With r2SCAN, we obtain for fcc Ir(111) surface with one O adatom per surface cell (lateral cell area of 102 Å²) an avg. Ir-O bond length, deposit–substrate of 2.04 Å. Calculations on the reaction O-H* + InEt3 → O-InEt2* + C2H6 (first ligand exchange) on OH-terminated β-Ga2O3(010) with 5.8 terminal OH/nm² plus 5.8 bridging OH/nm² (surface cell area 1.37 nm²) with r2SCAN+rVV10 yield a TS distance between the H and C atoms that become bonded of 1.48 Å, a TS distance between the In and O atoms that become bonded of 3.12 Å, a d(O–H) at the TS (bond cleaved) of 1.21 Å, a d(In–C) at the TS (bond cleaved) of 2.40 Å and a lower bound on the TS imaginary frequency of 1078 cm⁻¹. With PBEsol, we obtain for wurtzite AlN doped with 16.7% Sc on the cation sites ((0001) film, equibiaxial strain +2%, one SQS realization, cell contents Al40Sc8N48) (remark: the same calculation in r2SCAN+rVV10 missed its lab check) a high-frequency dielectric constant perpendicular to the c axis of 5.03 and an ε∞,∥ of 5.32. With transition-state theory on r2SCAN+rVV10, we obtain for the reaction MoO2Cl2 → MoOCl* + O* + Cl* (in which further bonds part too) on clean Ru(0001) (in-plane cell area 1.01 nm², pressure of the gas 10 Pa) (remark: this method missed its lab check on sticking probabilities; a higher saddle may lie on the way; the adsorbed molecule has a nearly broken bond; the saddle may be that of another motion; with estimated vibrations) a lg(A/s⁻¹) for the forward reaction of the adsorbed reactant, T = 250 °C of 13.2 and a lg(k/s⁻¹) for the reaction starting from the adsorbed state, 250 °C of 7.1. Calculations on a free-standing (110) film of 10 cation layers cut from rock salt (Fm-3m) MgO (2×2 cell, with 1 H2O taken up on each face per 50 Å² cell) with one-shot HSE06 on r2SCAN+rVV10 orbitals and geometries (remark: not checked against measurements; sensitive to the arrangement of H; the k-mesh can miss a band edge) yield a mean electron affinity χ of the two faces, referenced to the bulk conduction band minimum of 0.01 eV. With transition-state theory on ωB97M-V//PBE0-D3(BJ), we obtain for the gas-phase reaction Si(NHEt)(NMe2)3 → SiH(NMe2)3 + HN=CHMe (remark: not checked against measurements) a log10 of the high-pressure-limit unimolecular rate constant k∞ in s⁻¹ at 200 °C of -23.0, a log10 of the high-pressure-limit unimolecular rate constant k∞ in s⁻¹ at 300 °C of -16.7 and a log10 of the high-pressure-limit unimolecular rate constant k∞ in s⁻¹ at 400 °C of -12.3. With RPBE//rev-vdW-DF2, we obtain for PtF5 adsorbed on Si-terminated PtSi(011) (axes b < a < c) (remark: the same calculation in rev-vdW-DF2 missed its lab check on binding energies; some starts fell apart, so it may be short-lived) an adsorption free energy in the harmonic approximation at 200 °C and 10 Pa of -3.91 eV, an adsorption free energy in the harmonic approximation at 300 °C and 10 Pa of -3.65 eV and an adsorption free energy in the harmonic approximation at 400 °C and 10 Pa of -3.38 eV. Calculations on gaseous InEt2(hmds) (name: (bis(trimethylsilyl)amido)diethylindium (INCA-1)) with ωB97X-D3(BJ) yield an In Hirshfeld charge of 0.58 e, a sum of Hirshfeld atomic charges within each ethyl group of -0.15 e and a Hirshfeld charge on the bis(trimethylsilyl)amido ligand of -0.27 e.